First-principles data

| compound | symmetry | system | theory | remark | formation energy with Fermi level in mid gap [eV] |
|---|---|---|---|---|---|
| Ba2Y2O5 | C2/m | interstitial H, in the growth that favours it most | r2SCAN with HSE06 band edges | - | 0.42 |
| BaAu2O4 | I41/a | Ba on Au's site, in equilibrium with the phases into which the crystal would decompose | r2SCAN with HSE06 band edges | - | 2.21 |
| delafossite silver indium oxide | - | magnesium on the indium site, in equilibrium with the phases into which the crystal would decompose | r2SCAN with HSE06 band edges | - | 0.83 |
| BaCa2Si3O9 | P-1 | La on Ba's site, in the growth that favours it most | r2SCAN with HSE06 band edges | further charges may be stable | -0.19 |
| K3OI | Pm-3m | iodine-on-oxygen antisite, in the growth that favours it most | r2SCAN+rVV10 with HSE06 band edges | further charges may be stable | 1.42 |
| Ta2O5 (ditantalum pentoxide) | Cm | sulfur on the oxygen site, site 2a at 0.59 0 0.37, in the growth that favours it most | r2SCAN with HSE06 band edges | further charges may be stable | 0.10 |
| Bi6Ti3TeO18 | P1 | Al on Ti's site, site 1a at 0.19 0.05 0.42, in the growth that favours it most | r2SCAN with HSE06 band edges | further charges may be stable | 0.63 |
| B-type Sc2O3 | C2/m | Hf on Sc's site, site 4i at 0.14 0 0.49, in the growth that favours it most | r2SCAN with HSE06 band edges | further charges may be stable | -1.46 |
| Al2GeO4F2 | Pnma | Si on Al's site, in the growth that favours it most | r2SCAN with HSE06 band edges | - | 0.78 |
| ScTaO4 (scandium orthotantalate) | Pnc2 | scandium interstitial, in the growth that favours it most | r2SCAN with HSE06 band edges | further charges may be stable | -1.29 |
| BiBO3 (bismuth orthoborate) | P2_1/c | europium on the bismuth site, in the growth that favours it most | r2SCAN with HSE06 band edges | - | 0.61 |
| Ba2Sn3O8 | C2/m | antimony on the tin site, site 2a at 0 0 0, in the growth that favours it most | r2SCAN with HSE06 band edges | further charges may be stable | -0.91 |
| LiGaW2O8 | P2/c | niobium on the tungsten site, in the growth that favours it most | r2SCAN with HSE06 band edges | - | 0.85 |
| γ-BIBO | P2_1/c | germanium on the boron site, site 4e at 0.32 0.66 0.79, in the growth that favours it most | r2SCAN with HSE06 band edges | - | 1.24 |
| BaGe4O9 (barium tetragermanate) | P321 | germanium interstitial, in the growth that favours it most | r2SCAN with HSE06 band edges | The perfect crystal gains by a distortion that a defect or a carrier set off in another calculation, so it is probably unstable at 0 K, and these numbers are for the undistorted form | 1.07 |
| Ca2Ge7O16 | P-4b2 | Cl on O's site, site 8i at 0.07 0.86 0.34, in the growth that favours it most | r2SCAN with HSE06 band edges | - | 0.43 |